DFT results

Formula; Space group; System; Theory; Remark; Energy of substitution [eV]
Al7Ti3; No. 2; In_Al center (site 3 of 4), substituted fraction x = 1/21; OFR2; doubtful: it includes the strain energy of another functional's geometry; 0.71
B-type Sc2O3; C2/m; Sn substituting for Sc (site 3 of 3), 1 in 12; r²SCAN+rVV10; -; 7.16
Sn2SiGe3; No. 25; Bi_Ge center (next to 2 Ge and 2 Si), substituted fraction x = 1/12; PBEsol; doubtful; 0.83
ZrTiCu; P4/nmm; V substituting for Ti, 1 in 8; PBEsol; -; 0.58
calcium monoaluminate; No. 11; Pb_Ca center, substituted fraction x = 1/4; HSE06; -; 5.17
AgVZr; No. 129; Nb_V center, substituted fraction x = 1/8; r²SCAN+SOC; doubtful: it includes the strain energy of another functional's geometry; 0.13
molybdenum diphosphide; No. 36; Se_Mo center, substituted fraction x = 1/12; r²SCAN+SOC; doubtful: it includes the strain energy of another functional's geometry; 4.66
Ti3SnO7; No. 11; Bi_Sn center, substituted fraction x = 1/4; PBEsol; doubtful; 0.79
KO2Cl; Cmcm; Br substituting for Cl, 1 in 8; r²SCAN+D3(BJ)-ATM; -; 0.15
Ca3N2; R-3c; Bi substituting for Ca, 1 in 18; PET-OMat-S (machine-learned potential); -; 2.42
MoW4S6Te4; -; Cl_S center (site 2 of 6) in a sheet, substituted fraction x = 1/18; r²SCAN+D3(BJ)-ATM; doubtful: it includes the strain energy of another functional's geometry; 1.23
CuCaBN; No. 129; Cd_Ca center, substituted fraction x = 1/8; r²SCAN; -; 3.89
ZrTiSn2S8; P2/m; P substituting for S (next to 2 Sn and 1 Ti), 1 in 16; rVV10; -; 1.86
RbTe; No. 55; Ca_Rb center, substituted fraction x = 1/16; r²SCAN; -; 0.11
GaTi2C MAX phase; -; Cl_C center, substituted fraction x = 1/8; HSE06; doubtful; 2.27
Co6ZrGe6; No. 71; As_Ge center (site 3 of 3), substituted fraction x = 1/12; MACE-MPA-0 (machine-learned potential); -; 0.24
LaZrGe; I4/mmm; Ga substituting for Ge, 1 in 10; HSE06; doubtful: it includes the strain energy of another functional's geometry; 0.94
tellurobismuthite (dibismuth tritelluride); -; Na_Bi center, substituted fraction x = 1/14; HSE06; doubtful: it includes the strain energy of another functional's geometry; 0.30
HgCd3S4; No. 115; I_S center (next to 4 Cd), substituted fraction x = 1/16; HSE06; doubtful: it includes the strain energy of another functional's geometry; 1.26
Ga5CoSr; No. 123; Hf_Sr center, substituted fraction x = 1/4; HSE06; -; -1.43
La2Ir4CuP3; P-4m2; Lu substituting for La, 1 in 6; r²SCAN+D3(BJ)-ATM; doubtful: it includes the strain energy of another functional's geometry; 0.35
GaAu2BaSi; No. 67; Pd_Au center (4-fold site), substituted fraction x = 1/12; r²SCAN; -; -0.48
SnGe4S2Te3; No. 8; O_S center (3-fold site), substituted fraction x = 1/6; PBEsol; -; -1.16
chalcopyrite zinc germanium diarsenide; No. 122; Ti_Zn center, substituted fraction x = 1/8; PBEsol; -; 0.71